| Formula | Space group | Case | Theory | Remark | Result |
|---|---|---|---|---|---|
| YNi2Cu4(101) | I4/mmm | t_film = 7.6 Å | HSE06 hybrid DFT | - | density of states within about 0.2 eV of the Fermi level 0.394 states/eV per atom |
| Nb5Mo(010) | Cmmm | t_film = 6.8 Å | DFT (PBEsol) | - | density of states within about 0.2 eV of the Fermi level 1.164 states/eV per atom |
| TiNbC | R3m | - | WC | - | density of states within about 0.2 eV of the Fermi level 0.755 states/eV per atom; mean Fermi velocity 3.231 10⁵ m/s |
| ZrTe2 | P6_3mc | nanosheet, 2 monolayers | HSE06+D3(BJ) | - | density of states within about 0.2 eV of the Fermi level 0.165 states/eV per atom |
| ThSi2-type YSi2(110) | - | t_film = 13.8 Å | DFT (PBEsol) | - | density of states within about 0.2 eV of the Fermi level 0.467 states/eV per atom |
| Fe9Ge | C2/m | - | r2SCAN meta-GGA | - | density of states within about 0.2 eV of the Fermi level 0.463 states/eV per atom; spin polarisation near the Fermi level -23.84 %; largest spin moment on one atom 2.722 μB |
| Mg3ZnAl | C2/m | (110) surface, 8.3 Å film | DFT (PBEsol) | - | density of states within about 0.2 eV of the Fermi level 0.471 states/eV per atom |
| HfNb2CN2(110) | I4mm | t_film = 4.4 Å | DFT (PBEsol) | - | density of states within about 0.2 eV of the Fermi level 0.473 states/eV per atom |
| SrPtGa | P-6m2 | - | r2SCAN meta-GGA | - | density of states within about 0.2 eV of the Fermi level 0.557 states/eV per atom; mean Fermi velocity 6.090 10⁵ m/s |
| Ca5ZnPb3 | P63/mcm | (10-10) surface, 8.1 Å film | DFT (PBEsol) | - | density of states within about 0.2 eV of the Fermi level 0.949 states/eV per atom |
| Hf2Ni2Zn3 | C2/m | - | DFT (PBEsol) | - | density of states within about 0.2 eV of the Fermi level 0.561 states/eV per atom |
| Cs2IrClBr5 | I4mm | - | DFT-LDA | - | density of states within about 0.2 eV of the Fermi level 0.944 states/eV per atom; spin polarisation near the Fermi level -47.11 %; largest spin moment on one atom 0.493 μB |
| Zr2Ni2Sb | - | (100) slab, ~10 Å thick, indexed on the ordered crystal's axes, outermost Ni replaced by Co | DFT (PBEsol) | - | density of states within about 0.2 eV of the Fermi level 0.818 states/eV per atom |
| Sr2In3 | Fdd2 | (100) surface, 11.3 Å film | r2SCAN meta-GGA | - | density of states within about 0.2 eV of the Fermi level 0.617 states/eV per atom |
| Ba2CaBiO6 | R-3 | - | r2SCAN+D3(BJ) | - | density of states within about 0.2 eV of the Fermi level 0.906 states/eV per atom |
| NiCuSn6 | R-3 | - | DFT (PBEsol) | doubtful | density of states within about 0.2 eV of the Fermi level 0.371 states/eV per atom |
| brucite-type H2CoO2 | - | nanosheet, 2 monolayers | rev-vdW-DF2 | - | density of states within about 0.2 eV of the Fermi level 0.884 states/eV per atom; spin polarisation near the Fermi level -99.85 %; largest spin moment on one atom 2.608 μB |
| NbCo2Cu(110) | Fm-3m | t_film = 6.1 Å | r2SCAN meta-GGA | - | density of states within about 0.2 eV of the Fermi level 0.929 states/eV per atom |
| SrMgAu | Pnma | (001) surface, 13.4 Å film | DFT-LDA | doubtful | density of states within about 0.2 eV of the Fermi level 0.591 states/eV per atom |
| NbTi2SnS8 | C2 | nanosheet, 1-layer slab | rVV10 | - | density of states within about 0.2 eV of the Fermi level 0.322 states/eV per atom |
| TiSe2 | R-3m | nanosheet, 3 monolayers | r2SCAN meta-GGA | - | density of states within about 0.2 eV of the Fermi level 0.227 states/eV per atom |
| HfTaN2(10-10) | P-3m1 | t_film = 7.7 Å | r2SCAN meta-GGA | - | density of states within about 0.2 eV of the Fermi level 0.494 states/eV per atom |
| Ca2PdAu | - | (010) slab, ~9 Å thick, indexed on the ordered crystal's axes, outermost Au replaced by Cu | DFT (PBEsol) | doubtful | density of states within about 0.2 eV of the Fermi level 0.463 states/eV per atom |
| NbAu4 | I4/m | - | DFT (PBEsol) | - | density of states within about 0.2 eV of the Fermi level 0.918 states/eV per atom |
| Mg4Pt2GaSi | P-6m2 | - | DFT (PBEsol) | - | density of states within about 0.2 eV of the Fermi level 0.163 states/eV per atom; shear modulus (Hill average) 61.64 GPa; Young's modulus (Hill average) 153.9 GPa; elastic constant C11 220.0 GPa; elastic constant C12 106.1 GPa; elastic constant C13 33.55 GPa |
| Ca2Rh(111) | Fm-3m | t_film = 3.9 Å | r2SCAN meta-GGA | - | density of states within about 0.2 eV of the Fermi level 0.760 states/eV per atom |
| CaAu2GaAl | P4/nmm | - | r2SCAN+SOC | - | density of states within about 0.2 eV of the Fermi level 0.400 states/eV per atom |
| Pd7CuP2 | I4/mmm | - | HSE06 hybrid DFT | doubtful | density of states within about 0.2 eV of the Fermi level 0.355 states/eV per atom |
| Hf8Al | I4/mmm | - | optB88-vdW | - | density of states within about 0.2 eV of the Fermi level 0.982 states/eV per atom |
| FeAl6Si2(10-10) | P-62m | t_film = 11.5 Å | DFT (PBEsol) | - | density of states within about 0.2 eV of the Fermi level 0.290 states/eV per atom |
| MgNi5 | - | (010) slab, slab thickness of about 11 Å | mBEEF | - | density of states within about 0.2 eV of the Fermi level 0.727 states/eV per atom; spin polarisation near the Fermi level -61.68 %; largest spin moment on one atom 0.892 μB |
| TaMoB(001) | Cmcm | t_film = 7.9 Å | HSE06 hybrid DFT | - | density of states within about 0.2 eV of the Fermi level 0.427 states/eV per atom |